r2SCAN+rVV10 on rev-vdW-DF2 geometries run on clean rhodium (111) surface, ordered monolayer of the phosphonic acid C18H39O3P (R-PO(OH)2 → RPO3H* + ½ H2, R = octadecyl), coverage 4.6 molecules nm⁻², 2 per surface cell (remark: this kind of calculation missed its lab check; such changes were mostly too negative) finished: ΔΦ = -1.43 eV
BEEF-vdW on rev-vdW-DF2 geometries run on bare WC(0001), ending in W, ordered monolayer of the thiol C10H5F17S (R-SH → RS* + ½ H2, R = 1H,1H,2H,2H-perfluorodecyl), 2.28 molecules per nm², 1 per cell (remark: this kind of calculation missed its lab check; such changes were mostly too negative) finished: ΔΦ = -0.78 eV
BEEF-vdW on rev-vdW-DF2 geometries run on clean aluminum (111) surface, ordered monolayer of the thiol C10H5F17S (R-SH → RS* + ½ H2, R = 1H,1H,2H,2H-perfluorodecyl), coverage 3.63 molecules nm⁻², 1 per surface cell (remark: this kind of calculation missed its lab check; such changes were mostly too negative; a thicker slab binds a little more weakly) finished: ΔΦ = 0.57 eV
r2SCAN+rVV10 on rev-vdW-DF2 geometries run on bare hexagonal La2O3(0001), ordered monolayer of the carboxylic acid C7H6O2 (R-COOH → RCOO* + H*, R = phenyl, H* on a surface anion), 2.99 molecules per nm², 2 per cell (remark: this kind of calculation missed its lab check; such changes were mostly too negative; includes a rearrangement of the surface) finished: change in work function after coating, taken as the vacuum-level step with band bending neglected = -0.95 eV
rev-vdW-DF2 run on clean rutile TiO2(110), ordered monolayer of the phosphonic acid C11H23O3P (R-PO(OH)2 → RPO3H* + H*, R = undec-10-enyl, H* on a surface anion), coverage 2.61 molecules nm⁻², 1 per surface cell (remark: this kind of calculation missed its lab check; sensitive to the slab's thickness; such changes were mostly too negative) finished: change in work function after coating, taken as the vacuum-level step with band bending neglected = -1.02 eV
r2SCAN+rVV10 on rev-vdW-DF2 geometries run on clean (10-10) facet of AlN, ordered monolayer of the phosphonic acid C18H39O3P (R-PO(OH)2 → RPO3H* + H*, R = octadecyl, H* on a surface anion), coverage 2.59 molecules nm⁻², 2 per surface cell (remark: this kind of calculation missed its lab check; such changes were mostly too negative; protons moved, so the layer isn't quite the equation's product) finished: change in work function after coating, taken as the vacuum-level step with band bending neglected = 1.17 eV
optB88-vdW on rev-vdW-DF2 geometries run on bare tetragonal SrTiO3(001), SrO-ended, ordered monolayer of the sulfonic acid C4H10O3S (R-SO3H → RSO3* + H*, R = butyl, H* on a surface anion), coverage 2.2 molecules nm⁻², 2 per surface cell (remark: this kind of calculation missed its lab check; such changes were mostly too negative) finished: change in work function after coating, taken as the vacuum-level step with band bending neglected = 1.17 eV
BEEF-vdW on rev-vdW-DF2 geometries run on clean iridium (111) surface, ordered monolayer of the alcohol C18H38O (R-OH → RO* + ½ H2, R = octadecyl), coverage 5.24 molecules nm⁻², 1 per surface cell (remark: this kind of calculation missed its lab check; such changes were mostly too negative) finished: ΔΦ = -1.02 eV
r2SCAN+rVV10 on rev-vdW-DF2 geometries run on bare rutile SnO2(110), ordered monolayer of the sulfonic acid C10H5F17O3S (R-SO3H → RSO3* + H*, R = 1H,1H,2H,2H-perfluorodecyl, H* on a surface anion), 2.33 molecules per nm², 1 per cell (remark: this kind of calculation missed its lab check; sensitive to the slab's thickness; such changes were mostly too negative) finished: change in work function after coating, taken as the vacuum-level step with band bending neglected = -0.90 eV
rev-vdW-DF2 run on clean (110) facet of RuO2, ordered monolayer of the amine C18H39N (R-NH2 → RNH2*, R = octadecyl), coverage 3.4 molecules nm⁻², 2 per surface cell (remark: this kind of calculation missed its lab check; r2SCAN+rVV10's magnetism here may be an artefact; such changes were mostly too negative; without spin, though the layer may be magnetic) finished: ΔΦ = -1.92 eV
r2SCAN+rVV10 on rev-vdW-DF2 geometries run on bare Pd(111), ordered monolayer of the amine C4H11N (R-NH2 → RNH2*, R = butyl), 5.09 molecules per nm², 1 per cell (remark: this kind of calculation missed its lab check; r2SCAN+rVV10's magnetism here may be an artefact; such changes were mostly too negative) finished: ΔΦ = -3.18 eV
optB88-vdW on rev-vdW-DF2 geometries run on Si(111), with one OH on each top Si atom, ordered monolayer of the aminosilane C8H21NSi (O-H* + R-SiMe2(NMe2) → O-SiMe2R* + HNMe2, R = butyl), coverage 2.23 molecules nm⁻², 2 per surface cell (remark: this kind of calculation missed its lab check; such changes were mostly too negative) finished: change in work function after coating, taken as the vacuum-level step with band bending neglected = -0.15 eV
BEEF-vdW on rev-vdW-DF2 geometries run on β-Ga2O3, clean (010) surface, ordered monolayer of the thiol C12H26S (R-SH → RS* + H*, R = dodecyl, H* on a surface anion), coverage 1.46 molecules nm⁻², 1 per surface cell (remark: this kind of calculation missed its lab check; such changes were mostly too negative) finished: change in work function after coating, taken as the vacuum-level step with band bending neglected = -1.32 eV
BEEF-vdW on rev-vdW-DF2 geometries run on bare Ni(111), ordered monolayer of the amine C18H39N (R-NH2 → RNH2*, R = octadecyl), 3.85 molecules per nm², 1 per cell (remark: this kind of calculation missed its lab check; such changes were mostly too negative) finished: ΔΦ = -2.71 eV
BEEF-vdW on rev-vdW-DF2 geometries run on bare (0001) surface of α-Al2O3, ordered monolayer of the phosphonic acid C6H2F5O3P (R-PO(OH)2 → RPO3H* + H*, R = pentafluorophenyl, H* on a surface anion), coverage 2.04 molecules nm⁻², 2 per surface cell (remark: this kind of calculation missed its lab check; such changes were mostly too negative; protons moved, so the layer isn't quite the equation's product; includes a rearrangement of the surface) finished: change in work function after coating, taken as the vacuum-level step with band bending neglected = 1.17 eV
optB88-vdW on rev-vdW-DF2 geometries run on clean (100) facet of ZrN, ordered monolayer of the amine C18H39N (R-NH2 → RNH2*, R = octadecyl), coverage 3.18 molecules nm⁻², 1 per surface cell (remark: this kind of calculation missed its lab check; such changes were mostly too negative; noisy by about 0.05 eV; its size may be too small, as electrons can leak through the layer) finished: ΔΦ = -1.06 eV
optB88-vdW on rev-vdW-DF2 geometries run on clean platinum (111) surface, ordered monolayer of the carboxylic acid C9H18O2 (R-COOH → RCOO* + ½ H2, R = octyl), coverage 3.75 molecules nm⁻², 1 per surface cell (remark: this kind of calculation missed its lab check; such changes were mostly too negative; noisy by about 0.05 eV) finished: ΔΦ = -1.78 eV
r2SCAN+rVV10 on rev-vdW-DF2 geometries run on bare TiN(100), ordered monolayer of the phosphonic acid C6H2F5O3P (R-PO(OH)2 → RPO3H* + ½ H2, R = pentafluorophenyl), 2.8 molecules per nm², 1 per cell (remark: this kind of calculation missed its lab check; such changes were mostly too negative) finished: ΔΦ = 1.04 eV
rev-vdW-DF2 run on clean niobium (110) surface, ordered monolayer of the carboxylic acid C11H5F17O2 (R-COOH → RCOO* + ½ H2, R = 1H,1H,2H,2H-perfluorodecyl), coverage 2.61 molecules nm⁻², 1 per surface cell (remark: this kind of calculation missed its lab check; such changes were mostly too negative; a carboxylate has bent over, and binds through its carbon too) finished: ΔΦ = 0.05 eV
r2SCAN+rVV10 on rev-vdW-DF2 geometries run on clean (110) facet of NiAl, ordered monolayer of the phosphonic acid C11H23O3P (R-PO(OH)2 → RPO3H* + ½ H2, R = undec-10-enyl), coverage 4.33 molecules nm⁻², 1 per surface cell (remark: this kind of calculation missed its lab check; such changes were mostly too negative) finished: ΔΦ = -1.72 eV
rev-vdW-DF2 run on bare Cu(100), ordered monolayer of the alcohol C8H18O (R-OH → RO* + ½ H2, R = octyl), 3.94 molecules per nm², 1 per cell (remark: this kind of calculation missed its lab check; such changes were mostly too negative) finished: ΔΦ = -1.52 eV
optB88-vdW on rev-vdW-DF2 geometries run on clean (10-10) facet of GaN, ordered monolayer of the thiol C6H6S (R-SH → RS* + H*, R = phenyl, H* on a surface anion), coverage 3.04 molecules nm⁻², 1 per surface cell (remark: this kind of calculation missed its lab check; such changes were mostly too negative) finished: change in work function after coating, taken as the vacuum-level step with band bending neglected = -0.26 eV
rev-vdW-DF2 run on α-quartz SiO2(0001) slab with a geminal hydroxyl coverage of 9.7 OH/nm², ordered monolayer of the aminosilane C10H12F5NSi (O-H* + R-SiMe2(NMe2) → O-SiMe2R* + HNMe2, R = pentafluorophenyl), coverage 1.95 molecules nm⁻², 2 per surface cell (remark: this kind of calculation missed its lab check; such changes were mostly too negative) finished: change in work function after coating, taken as the vacuum-level step with band bending neglected = -0.16 eV
r2SCAN+rVV10 on rev-vdW-DF2 geometries run on bare MgO(100), ordered monolayer of the sulfonic acid C6H6O3S (R-SO3H → RSO3* + H*, R = phenyl, H* on a surface anion), 3.25 molecules per nm², 2 per cell (remark: this kind of calculation missed its lab check; such changes were mostly too negative) finished: change in work function after coating, taken as the vacuum-level step with band bending neglected = -0.45 eV